Calculated properties

Within HSE06 hybrid DFT, chalcopyrite BeP2Sn is found to have a computed band-gap energy of 1.65 eV.